DFT results

[r²SCAN+rVV10] InP (111)A on top of Ag2BaS2 (0001), fit 2: work of separation = 1.18 J/m², shortest nearest-neighbour distance across the interface = 2.49 Å, interface dipole Δ = 0.150 eV